DFT results

formula & space group & case & functional & remark & result \\
\hline
β-trisilicon tetranitride & - & C_Si–V_N center, charge -2, spin 1/2, on the N site with 3 Si at a mean 1.74 Å, about C1 symmetry, nucleus: Si with 4 N at 1.72 to 1.77 Å, 3.05 Å from the atom with the most spin & DD-PBE0 on HSE06 geometries & - & local spin population from Voronoi analysis 0.020 electrons \\
c-elemental silicon & - & B_Si–Zn_Si center, charge 0, spin 1/2, about Cs symmetry, nucleus: Si with 4 Si at 2.36 to 2.37 Å, 3.81 Å from the atom with the most spin, mean of 2 alike, the higher in isotropic coupling's size of 2 such & PBEsol on HSE06 geometries & the ground state is unsure; probably depends on the cell's size & local spin population from Voronoi analysis 0.024 electrons \\
monoclinic HfO2 & P21/c & N on O's site next to N on O's site, charge -1, spin 1/2, on the O site with 4 Hf at a mean 2.20 Å and the O site with 4 Hf at a mean 2.20 Å, about Ci symmetry, nucleus: Hf with 6 O at 2.06 to 2.27 Å and 1 N at 2.23 Å, 2.23 Å from the atom with the most spin, mean of 2 alike & r2SCAN on HSE06 geometries & this charge is never the stable one & local spin population from Voronoi analysis 0.010 electrons \\
4H-carborundum & P6_3mc, hexagonal & Al_Si–V_C center, 4H polytype, charge 0, spin 1/2, on the hexagonal site of C and the quasi-cubic site of Si, about Cs symmetry, nucleus: Si with 4 C at 1.88 Å, 3.01 Å from the atom with the most spin & PBEsol on HSE06 geometries & - & local spin population from Voronoi analysis 0.022 electrons \\
alpha-quartz SiO2 & P3221 & Pb on Si's site, charge +1, spin 1/2, about C1 symmetry, nucleus: Si with 4 O at 1.60 to 1.64 Å, 3.79 Å from the atom with the most spin & PBEsol on HSE06 geometries & HSE06, which gave the structure, may spread the hole too far & local spin population from Voronoi analysis -0.001 electrons \\
ordered Hf0.5Zr0.5O2 & Pc, monoclinic & Al_Zr, polar orthorhombic phase, Hf and Zr in alternate (001) planes, charge 0, spin 1/2, about C1 symmetry, nucleus: Hf with 7 O at 2.01 to 2.35 Å, 2.35 Å from the atom with the most spin & DD-PBE0 on HSE06 geometries & a lower, rearranged state exists & local spin population from Voronoi analysis -0.007 electrons \\
indium gallium zinc oxide (InGaZnO4) & P2/m, monoclinic & Fe_Ga, Ga and Zn ordered in rows, charge +1, spin 2, about Cs symmetry, nucleus: Ga with 5 O at 1.87 to 2.15 Å, 3.32 Å from the atom with the most spin, mean of 2 alike & DD-PBE0 on HSE06 geometries & - & local spin population from Voronoi analysis 0.005 electrons \\
hexagonal La2O3 & P-3m1 & vacancy of O, charge -1, spin 1/2, on the O site with 6 La at a mean 2.73 Å, about C3v symmetry, nucleus: La with 7 O at 2.37 to 2.82 Å, with the most spin, mean of 3 alike & DD-PBE0 on HSE06 geometries & this charge is never the stable one; the defect's images may have set the spin's place & local spin population from Voronoi analysis 0.079 electrons \\
disilicon dinitride oxide (Si2N2O) & Cmc2_1, orthorhombic & Fe_Si, charge 0, spin 2, about C1 symmetry, nucleus: Fe with 1 O at 1.77 Å and 3 N at 1.81 to 1.88 Å, part of the defect and with the most spin & HSE & - & local spin population from Voronoi analysis 3.564 electrons; PAW-sphere s spin population of the atom 0.016 electrons; PAW-sphere p spin population of the atom 0.078 electrons; integrated d spin density inside the atomic PAW sphere 3.410 electrons \\
α-Al2O3 & R-3c & C on Al's site, charge 0, spin 1/2, about C3 symmetry, nucleus: Al with 6 O at 1.76 to 2.19 Å, 2.95 Å from the atom with the most spin, mean of 3 alike & r2SCAN on HSE06 geometries & - & local spin population from Voronoi analysis 0.003 electrons \\
zinc blende indium monophosphide & - & V_In, charge -1, spin 1, about C2v symmetry, nucleus: P with 3 In at 2.56 Å, with the most spin, mean of 2 alike & PBEsol on HSE06 geometries & a lower, rearranged state exists; the ground state is unsure & local spin population from Voronoi analysis 0.561 electrons \\
monoclinic zirconium(IV) oxide & P2_1/c, monoclinic & Cu_Zr, charge 0, spin 1/2, about C1 symmetry, nucleus: Cu with 4 O at 1.81 to 1.89 Å, part of the defect, 3.07 Å from the atom with the most spin & r2SCAN on HSE06 geometries & - & local spin population from Voronoi analysis 0.002 electrons \\
hafnium(IV) silicate (HfSiO4) & I4_1/amd, tetragonal & N_O, charge +3, spin 1, about C1 symmetry, nucleus: Hf with 8 O at 2.00 to 2.68 Å, 3.66 Å from the atom with the most spin & DD-PBE0 on HSE06 geometries & this charge is never the stable one; a lower, rearranged state exists & local spin population from Voronoi analysis 0.006 electrons \\